{"formula": "hexagonal Ru", "sg": "P63/mmc", "case": "Al_Ru–Ti_Ru defect pair, separated by 4.23 Å, their lattice sites by 4.27 Å, 3 host atoms adjacent to both, 96-site supercell", "xc": "PBEsol on rescaled r²SCAN geometries", "remark": "the same calculation in r2SCAN missed its lab check on indium's pairs in Cu and Ag", "binding energy Eb (positive values indicate an attractive interaction) [eV]": -0.330}
{"formula": "aqueous Ge(OH)-OGeOH + H2O2 reaction (Ge–O cleaved, etchant O–O bond preserved, GeO cluster model)", "case": "microsolvated by 3 extra waters, 1 mol/L etchant, associative route", "xc": "ωB97M-V/SMD//B3LYP-D4", "remark": "this method missed its lab check", "free energy of activation ΔG_act (25 °C, max. rise from reactants or any prior minimum, even off-path) [kJ mol⁻¹]": 36.7, "log10(k_Eyring/s⁻¹) per bond at 25 °C with 1 mol/L etchant": 6.4, "log10 of the bimolecular Eyring rate constant per bond (L mol⁻¹ s⁻¹, 25 °C, dilute limit)": 6.8}
{"formula": "substitutional Th at the Σ9 (221)[1-10] symmetric tilt grain boundary of fcc Ir", "case": "one Th per 0.45 nm² of grain boundary, 0 K tensile test along the boundary normal without Poisson contraction, 76-site bicrystal, smallest width 5.4 Å, boundary separation 13 Å, strain referenced to the pristine bicrystal length, tensile positive", "xc": "DFT-PBEsol", "remark": "not fully relaxed; a rearranged structure's, as it has already given way in part", "normal component of stress at 18% extension [GPa]": 15.8, "normal component of stress at 21% extension [GPa]": 15.3}
{"formula": "pristine am-Al2O3 surface", "case": "B atom (bonded to 3 Cl, and to O of the surface) of intact adsorbed BCl3, surface coverage 0.90 nm⁻²", "xc": "r²SCAN on r²SCAN+rVV10 geometries", "remark": "one small patch, and a learned potential made the glass; at best metastable, as a reacted form is lower; a bond of the surface opens", "initial-state Bader charge of B (no core hole) [e]": 2.12, "Bader charge of B with the core hole (hole charge included) [e]": 1.02, "adsorbate Bader electron gain in the core-hole state (overstates charge transfer)": 0.43}
{"formula": "aqueous [Ru(NH3)2(H2O)4]⁴⁺", "case": "octahedral, triplet", "xc": "B3LYP-D4/C-PCM with 12 explicit outer waters", "mean ruthenium–ammonia bond length [Å]": 2.069, "d_avg(Ru–OH₂) [Å]": 1.997, "number of solute–H···OH₂ hydrogen bonds to the outer waters": 13, "number of H-bonds accepted from outer-shell waters": 0.00}
{"formula": "baddeleyite-type HfO2", "case": "interstitial iron atom, total magnetic moment 3 μB for q = +1 and 2 μB for q = 0", "xc": "DD-r²SCAN", "remark": "one vibration describes it poorly; from an extrapolated curve; such values missed their lab check", "SHR in charge state 0, from the geometry of charge state +1": 64}
{"formula": "Zn diffusion along the Σ9 (221)[1-10] symmetric tilt grain boundary in fcc Rh", "xc": "DFT-PBEsol", "remark": "the same calculation in r2SCAN missed its lab check", "E(substitutional Zn) − E(most stable Zn state there) [eV]": 0.00, "ΔE(Zn_Rh–V_Rh) vs. the lowest-energy Zn configuration there [eV]": 1.12, "ΔE of the Zn interstitial or interstitialcy vs. the most stable Zn configuration there [eV]": 1.20}
{"formula": "gas-phase dissociative ionization e⁻ + Se(NHMe)(NEtMe) → Se(NEtMe)⁺ + NHMe + 2 e⁻", "xc": "CCSD(T)//ωB97X-D3(BJ)", "remark": "not checked against measurements", "thermochemical threshold Eth(0 K) [eV]": 9.54}
{"formula": "amorphous indium gallium oxide with an atomic In:Ga ratio of 1:5", "case": "O atom (of a hydroxyl; neighbours Ga at 1.88 Å (which has 4 O), Ga at 1.89 Å (5 O); H at 1.043 Å; 1.04 Å from the defect) at interstitial H (charge +1; as a hydroxyl; nearest metals Ga at 2.3 Å, Ga at 2.6 Å, Ga at 2.8 Å, Ga at 2.8 Å and Ga at 2.8 Å), smeared by 1 eV, energy axis anchored to the peak position measured for ZnO", "xc": "r²SCAN with half a core hole", "remark": "not checked against measurements; a learned potential made the glass", "O K-edge absorption cross section at the 1st of 2 peaks [Mb]": 1.22, "O K-edge absorption cross section at the 2nd of 2 peaks [Mb]": 1.39}
{"formula": "H2O* + Cl* -> HCl* + OH* on Al/Ru-terminated RuAl (110)", "xc": "harmonic transition-state theory on optB88-vdW//rev-vdW-DF2", "remark": "the same calculation in rev-vdW-DF2 missed its lab check on barriers", "log10(kf/s⁻¹) at 200 °C, per site at unit coverages": 4.3, "log10(kf/s⁻¹) at 300 °C, per site at unit coverages": 5.8, "log10(kf/s⁻¹) at 400 °C, per site at unit coverages": 6.8, "log10 of the reverse rate constant in s⁻¹ at 300 °C, per site at unit coverages": 10.8}
{"formula": "cubic Si", "sg": "Fd-3m", "case": "Ti_i at the core of the vacancy-type Frank partial dislocation, Burgers vector 1/3⟨111⟩, line along ⟨110⟩, fault plane (111), core structure: 5/7 ring, with every atom fourfold, one defect per 15.4 Å of line", "xc": "HSE06 on r²SCAN geometries", "remark": "not checked against measurements", "stable q (core site, EF − EV = Eg/2) [e]": 1, "most stable charge state in the bulk with the Fermi level at mid-gap [e]": 1, "core-site defect level (+1/0) above bulk Ev [eV]": 0.59, "bulk defect level (+2/+1) above Ev [eV]": 0.14, "bulk defect level (+1/0) above Ev [eV]": 1.07}
{"formula": "an extra La atom in amorphous Cu50Zr50", "case": "relaxed from the largest voids, mean over sites", "xc": "PBEsol on r²SCAN geometries", "remark": "not checked against measurements; a learned potential made the glass", "solution energy referenced to bulk La [eV]": 1.21, "E_sol at the saddle point of the easiest hop, referenced to bulk La [eV]": 2.67}
{"formula": "cubic NiAl", "sg": "Pm-3m", "case": "cadmium-for-aluminum substitution, rich limits from the elemental reference phases or the onset of spontaneous vacancy formation, neglecting secondary compound phases", "xc": "optB86b-vdW on r²SCAN geometries", "remark": "not checked against measurements", "Cd impurity formation energy in the Ni-rich limit, referenced to bulk Cd [eV]": 0.37, "Cd impurity formation energy in the Al-rich limit, referenced to bulk Cd [eV]": 1.44}
{"formula": "an extra S atom in amorphous Ti35Si22N43", "case": "in one cell, at the most stable site, with nearby atoms Ti 2.43, Ti 2.55, Ti 2.58, Ti 2.61 Å away", "xc": "DFT (r2SCAN)", "remark": "a learned potential made the glass", "S vib. freq. (lowest of 3, fixed host) [cm^-1]": 206, "ν2 of S (fixed host, ν1 ≤ ν2 ≤ ν3) [cm^-1]": 254, "vibrational frequency ν_max of S (highest of 3 modes, fixed host) [cm^-1]": 286}
{"formula": "HfZrO4", "sg": "Pc", "case": "W on Hf's site next to Y on Hf's site, polar orthorhombic phase, Hf and Zr in alternate (001) planes, charge -1, spin 1, about C1 symmetry, nucleus: W with 7 O at 2.03 to 2.29 Å, part of the defect and with the most spin", "xc": "hybrid DFT (HSE06)", "remark": "transition-metal guests' couplings missed their lab check; the orbital term is left out, and may be large; the isotropic part lacks core polarization; in a test radical the isotropic part was over 25% off the all-electron value", "anisotropic ¹⁸³W hyperfine coupling constant b (A∥ = a + 2b) [MHz]": 9.44}
{"formula": "bilayer of GaSe-type Ga2SSe (S-Ga-Ga-Se from the bottom) on GaSe in AbbA CbbC stacking", "case": "stacking written from the bottom layer up, anion sites capitalized, lattice mismatch fully accommodated by strain", "xc": "rev-vdW-DF2", "remark": "not checked against measurements; sensitive to the choice of valence shells", "ΔE relative to AbbA BaaB stacking [meV per unit cell]": -3.74, "vertical distance between the nearest atomic planes of adjacent layers [Å]": 3.121}
{"formula": "InP", "case": "indium-on-phosphorus antisite, total magnetic moment 3 μB for q = +1 and 2 μB for q = 0", "xc": "DD-r²SCAN", "remark": "such values missed their lab check", "emission bandwidth at 0 K for electron capture by a center of charge +1 [eV]": 0.16, "photoluminescence linewidth at 0 K for recombination of a valence-band hole with the defect in charge state 0 [eV]": 0.15}
{"formula": "Al(CH3)3 on Al-terminated Al3Ti(110) with 17.1 preadsorbed Al atoms per nm²", "case": "surface cell area 1.4 nm²", "xc": "optB88-vdW//rev-vdW-DF2", "remark": "the same calculation in rev-vdW-DF2 missed its lab check on clean surfaces", "surface binding energy of the adsorbate, Eb (negative if bound) [eV]": -0.80}
{"formula": "MgAl2O4 with an amorphous structure", "case": "reaction Al-O + HF → Al-F + H-O of one molecule with one Al-O bond, attack on Al with 5 O ligands, at one bond of length 1.84 Å selected for a low TS, leaving O attached to 2 Al and 1 Mg at 94° and 141° relative to the bond", "xc": "r²SCAN+rVV10", "remark": "a learned potential made the glass", "ΔE_ZPE (free gas + empty glass → pre-reactive complex) [eV]": 0.07}
{"formula": "C", "sg": "Fd-3m", "case": "B on C's site next to Mg on C's site, charge 0, spin 1/2, about Cs symmetry, nucleus: C with 3 C at 1.48 to 1.50 Å and 1 Mg at 1.87 Å, 2.92 Å from the atom with the most spin, mean of 2 alike", "xc": "r²SCAN on HSE06 geometries", "Voronoi spin population of the atom [electrons]": 0.090}
{"formula": "O-site N near the a-SiO2/a-InGaZnO4 interface", "case": "3.0 Å into the amorphous InGaZnO4 from interface 1, at a site bonded to 1 Ga + 1 In + 2 Zn, Fermi level at the VBM of amorphous InGaZnO4, against N2 molecules and O2 molecules", "xc": "hybrid DFT (HSE06)", "remark": "one site in one model; includes a wider rearrangement of the stack; not converged with the cell's size; not checked against measurements", "defect formation energy E_f for q = +2 [eV]": 1.11}
{"formula": "CdTe", "case": "pair made of a sodium-for-cadmium substitution and a cadmium-site vacancy, lowest-energy structure taken separately for each charge", "xc": "DFT (r2SCAN)", "remark": "the pair may not be bound; not checked against measurements", "(-1/-3) transition level above the valence band [eV]": 0.81, "rate of change with pressure of ET − EV for the (-1/-3) level [meV/GPa]": -5, "pressure derivative of the (-1/-3) level depth below the conduction-band minimum [meV/GPa]": 84}
{"formula": "clean GaN(10-10) surface", "case": "reaction B(C2H5)3(g) → B(C2H5)2* + C2H5* (dissociative adsorption; B(C2H5)2 goes to the N atom and C2H5 to the Ga atom) at two top atoms that face each other across a trough (bare Ga and bare N), 1.32 nm² surface cell", "xc": "transition-state theory on ωB97M-V//r²SCAN+rVV10", "remark": "r2SCAN+rVV10 missed its lab check on barriers", "log10 of the rate constant in s⁻¹ from the adsorbed state at 700 °C": 10.6, "log10 of the rate constant in s⁻¹ from the adsorbed state at 900 °C": 11.1, "log10 of the rate constant in s⁻¹ from the adsorbed state at 1100 °C": 11.4}
{"formula": "HfSiO4", "sg": "I41/amd", "case": "N on O's site next to P on Si's site, charge 0, Cs symmetry, local vibrational mode: the 2nd highest of 2, in a phonon gap", "xc": "HSE06 at r²SCAN's lattice", "remark": "its lab check passed, but had no case like this; may lie within the host's longitudinal optical band", "vibrational frequency in the harmonic approximation [cm^-1]": 711}
{"formula": "amorphous SiO2 with 4.1 OH per nm²", "case": "band of the Si-O stretch of OH bonded to Si (mixed with the bend of OH bonded to Si; motion of the slab's own bonds; the lower in wavenumber of 2 such; one mode per cell) at the reacting site after the step O-H* + O-Ru(EtCp)* → (O)2Ru* + EtCpH (earlier: Ru(EtCp)(dmpd) binds at O-H and loses dmpd as Hdmpd; dmpd = 2,4-dimethylpentadienyl), 1.5 nm² cell", "xc": "rev-vdW-DF2", "remark": "not checked against measurements; one small patch, and a learned potential made the glass; the product may have lower forms", "infrared intensity I⊥ (per cell, field perpendicular to the surface plane) [km/mol]": 54}
{"formula": "amorphous SiOC (9 at.% C, no H, modeled as Si42C10O64)", "case": "reaction Si-C + H2S → Si-SH + H-C of one molecule with one Si-C bond, r(Si–C) = 1.97 Å, one bond chosen for a low product energy, attacked SiO_3C_1, leaving CSi_4, angles to the bond 100°, 110°, 111°", "xc": "rev-vdW-DF2 on r²SCAN+rVV10 geometries", "remark": "not checked against measurements; the glass is a bond-switching model", "reactant complex energy with respect to the isolated molecule and the empty glass [eV]": -0.44}
{"formula": "monoclinic ZrO2", "case": "pair made of an aluminum-for-zirconium substitution and a chlorine-for-oxygen substitution, charge -1, spin 1/2, on the O site with 3 Zr at a mean 2.09 Å, about C1 symmetry, nucleus: Zr with 7 O at 2.05 to 2.30 Å, 3.29 Å from the atom with the most spin", "xc": "hybrid DFT (HSE06)", "Voronoi spin population of the atom [electrons]": 0.042, "atomic s spin population ρs (PAW sphere) [electrons]": 0.003, "Nd↑ − Nd↓ in the atom's PAW sphere [electrons]": 0.028}
{"formula": "amorphous oxide with a metal composition of In:Ga:Zn = 10:1:1", "case": "In atom (bonded to 6 O; 2.71 Å from the defect) at interstitial H (charge +1; as a hydroxyl; nearest metals In at 2.7 Å, In at 2.7 Å, In at 2.7 Å, In at 3.2 Å and In at 3.2 Å)", "xc": "DFT (r2SCAN)", "remark": "not checked against measurements; a learned potential made the glass; the structure isn't a minimum in HSE06; without the cell's charged background, about 0.2 eV higher per unit of positive charge; with the core hole its sign may differ", "initial-state In 1s core-level shift (CLS) from the mean In binding energy in the defect-free film [eV]": -0.28, "initial-state ΔBE(In 1s) vs. the same atom without the defect [eV]": 0.28}
{"formula": "bare Cu(100)", "case": "ordered monolayer of the thiol C11H22S (R-SH → RS* + ½ H2, R = undec-10-enyl)", "xc": "rev-vdW-DF2", "remark": "this kind of calculation missed its lab check; without the metal adatoms that real thiolates bind", "surface coverage that minimizes the energy per molecule (out of 3.94, 4.51 and 5.26) [molecules/nm²]": 3.94}
{"formula": "amorphous gallium zinc oxide with an atomic Ga:Zn ratio of 1:2", "case": "Zn atom (bonded to 3 O; to 4 O without the defect; 2.52 Å from the defect) at an O vacancy holding one H (charge +1; as H on metal; the missing O was bonded to 1 Ga and 3 Zn; nearest metals Ga at 1.9 Å, Zn at 2.0 Å, Zn at 2.5 Å, Zn at 2.6 Å and Zn at 3.5 Å)", "xc": "HSE06 on r²SCAN geometries", "remark": "such values missed their lab check; a learned potential made the glass", "electric quadrupole interaction constant C_Q(⁶⁷Zn) [MHz]": 42.6}
{"formula": "rearranged form of amorphous InGaZnO4 with OH, then modified (added HF: 6.9 per nm²)", "case": "recoil ejection of GaF2 from the surface, kick along the outward normal to the group GaF2 as a whole, which has 2 Ga-O bonds to the surface and whose Ga lies 1.08 Å below the highest atom, 1.16 nm² cell at 0 K, one trajectory after a recoil of 11.92 eV", "xc": "r²SCAN molecular dynamics", "remark": "a learned potential made the glass", "potential energy change at 11.8 fs [eV]": 1.41, "potential energy change at 23.8 fs [eV]": 3.30, "potential energy change at 38.8 fs [eV]": 5.43, "potential energy change at 56.8 fs [eV]": 6.98, "potential energy change at 82.3 fs [eV]": 8.34, "potential energy change at 113.8 fs [eV]": 8.96}
{"formula": "AlN", "case": "pair made of a germanium-for-aluminum substitution and an aluminum-site vacancy, charge -1, spin 1/2, about Cs symmetry, nucleus: N with 4 Al at 1.89 to 1.91 Å, 2.87 Å from the atom with the most spin", "xc": "DD-PBE0 on HSE06 geometries", "isotropic hyperfine parameter A_iso of ¹⁴N [MHz]": 4.11, "axial part b of the ¹⁴N hyperfine interaction (A∥ = a_iso + 2b) [MHz]": 2.12, "¹⁴N nuclear quadrupole coupling constant [MHz]": 0.10, "Voronoi spin population of the atom [electrons]": 0.036}